InGaZnO4 in the amorphous phase, Ga atom (bonded to 5 O; to 4 O without the defect; 2.53 Å from the defect) (the higher in coupling of 2 such) at interstitial H (charge -1; as a hydroxyl; nearest metals Ga at 2.5 Å, Ga at 2.5 Å, Ga at 2.8 Å, Ga at 2.9 Å and In at 3.0 Å) by HSE06 on r2SCAN geometries (remark: such values missed their lab check; a learned potential made the glass; metals trap two of the electrons, and in HSE06 such forms are almost never as stable as charge +1; includes a lasting rearrangement of the glass) -> ⁷¹Ga QCC (C_Q) 16.2 MHz
a-InGaZnO (In:Ga:Zn = 1:3:6), Ga atom (neighbours O at 1.83, 1.88 and 1.94 Å; H at 1.57 Å; nearest metal Zn at 3.04 Å; 1.57 Å from the defect) at an O vacancy holding one H (charge -1; as H on metal; the missing O was bonded to 1 Ga and 3 Zn; nearest metals Zn at 1.4 Å, Zn at 1.4 Å, Zn at 1.6 Å, Zn at 3.4 Å and Zn at 3.4 Å) by HSE06 on r2SCAN geometries (remark: such values missed their lab check; a learned potential made the glass; metals trap two of the electrons, and in HSE06 such forms are almost never as stable as charge +1) -> ⁷¹Ga QCC (C_Q) 24.6 MHz, quadrupolar asymmetry parameter η_Q 0.62
a-InGaZnO (In:Ga:Zn = 1:3:2), Ga atom (bonded to 4 O; 2.37 Å from the defect) at an O vacancy holding one H (charge -1; as H on metal; the missing O was bonded to 1 In, 1 Ga and 2 Zn; nearest metals Zn at 1.4 Å, Ga at 1.6 Å, Zn at 2.3 Å, In at 2.4 Å and Ga at 3.4 Å) by r²SCAN (remark: such values missed their lab check; a learned potential made the glass; it may ionize in a larger cell; metals trap two of the electrons, and in HSE06 such forms are almost never as stable as charge +1) -> ⁷¹Ga QCC (C_Q) -25.2 MHz, quadrupolar asymmetry parameter η_Q 0.48
a-InGaZnO (In:Ga:Zn = 1:1:2), Ga atom (bonded to 4 O at 1.82 to 1.89 Å), pristine, quenched model 5 by r2SCAN with semicore states (remark: such values missed their lab check; a learned potential made the glass) -> ⁷¹Ga QCC (C_Q) 18.8 MHz
a-In-Ga-O (cation ratio In:Ga = 1:2), Ga atom (bonded to 4 O; 3.59 Å from the defect) at an O vacancy holding two H (charge +2; as one H on metal and a hydroxyl; the missing O was bonded to 4 Ga; nearest metals Ga at 1.8 Å, Ga at 2.0 Å, Ga at 2.2 Å, Ga at 2.2 Å and Ga at 3.3 Å) by r²SCAN (remark: such values missed their lab check; a learned potential made the glass) -> ⁷¹Ga QCC (C_Q) -14.4 MHz, quadrupolar asymmetry parameter η_Q 0.38
Ga2O3 in the amorphous phase, Ga atom (bonded to 4 O at 1.85 to 1.91 Å), pristine, quenched model 4 by r2SCAN with semicore states (remark: such values missed their lab check; a learned potential made the glass) -> ⁷¹Ga QCC (C_Q) -10.3 MHz
a-In-Ga-O (cation ratio In:Ga = 1:5), Ga atom (bonded to 4 O; 3.88 Å from the defect) at an O vacancy holding one H (charge -1; as H on metal; the missing O was bonded to 3 Ga; nearest metals Ga at 2.1 Å, Ga at 2.2 Å, Ga at 2.3 Å, Ga at 3.1 Å and Ga at 3.7 Å) by r²SCAN (remark: such values missed their lab check; a learned potential made the glass; metals trap two of the electrons, and in HSE06 such forms are almost never as stable as charge +1; includes a lasting rearrangement of the glass) -> ⁷¹Ga QCC (C_Q) 11.9 MHz, quadrupolar asymmetry parameter η_Q 0.20
amorphous Ga-Zn oxide (Ga:Zn = 1:5), Ga atom (bonded to 4 O; 3.02 Å from the defect) at interstitial H (charge +1; as a hydroxyl; nearest metals Zn at 2.3 Å, Zn at 2.4 Å, Zn at 2.5 Å, Zn at 2.7 Å and Zn at 3.0 Å) by HSE06 on r2SCAN geometries (remark: such values missed their lab check; a learned potential made the glass) -> ⁷¹Ga QCC (C_Q) -21.2 MHz
a-In-Ga-O (cation ratio In:Ga = 2:1), Ga atom (bonded to 4 O; 2.44 Å from the defect) at interstitial H (charge -1; as a hydroxyl; nearest metals Ga at 2.4 Å, In at 2.4 Å, Ga at 2.4 Å, In at 2.7 Å and Ga at 2.7 Å) by r²SCAN (remark: such values missed their lab check; a learned potential made the glass; the structure isn't a minimum in HSE06; metals trap two of the electrons, and in HSE06 such forms are almost never as stable as charge +1) -> ⁷¹Ga QCC (C_Q) 29.2 MHz, quadrupolar asymmetry parameter η_Q 0.64
a-In-Ga-O (cation ratio In:Ga = 1:1), Ga atom (bonded to 4 O at 1.81 to 1.89 Å) (the higher in coupling of 2 such), pristine, quenched model 2 by LAK on r2SCAN geometries (remark: such values missed their lab check; a learned potential made the glass) -> ⁷¹Ga QCC (C_Q) 21.4 MHz